First-principles data

orthorhombic HfTiN [Cmmm], uniaxial strain ε = +1.2% along [010] | DFT-PBEsol | maximum first-shell Ti–neighbour separation r_max: 2.091 Å | ⟨ε⊥⟩: -0.266 %
orthorhombic ScAlNb2O8 [C222], +3.6% (010) biaxial strain | DFT-PBEsol | theoretical bandgap: 1.84 eV
orthorhombic TiTaSi4 [F222], uniaxial strain ε = -0.8% along [100] | MACE-MPA-0 (machine-learned potential) | atomic volume: 14.3 A^3/atom
rhombohedral ordered HgS0.5Te0.5 [R3m], using the Cd2STe cell parameters | Stillinger-Weber (force field) | Hill-averaged shear modulus GH: 16.26 GPa | Young's modulus E in the Hill approximation: 44.04 GPa | stiffness matrix element C11: 70.63 GPa | stiffness matrix element C12: 39.02 GPa | stiffness matrix element C13: 38.30 GPa | stiffness matrix element C33: 82.00 GPa
trigonal ordered Mg0.25Cd0.5Zn0.25S [P3m1], uniaxial strain ε = -3.6% along [11-20] | DFT-PBEsol (remark: without LO-TO splitting) | highest optical phonon frequency at Γ: 380 cm^-1
monoclinic Ge5C3 [Pm] | PET-MAD-S 1.6 (machine-learned potential) | K0: 129 GPa
monoclinic ordered Cd0.75Zn0.25S0.5Se0.5 [Pm] | DFT-PBE | density ρ: 4.932 g/cm^3 | mean distance to the closest neighbouring atom: 2.514 Å | cell parameter a: 6.904 Å | unit-cell parameter b: 4.184 Å | lattice parameter c: 7.280 Å | conventional-cell β: 90.05 °
ZnCd2F2Br4 [P4/mmm] | DFT-PBEsol | ΔEf: -1.25 eV atom⁻¹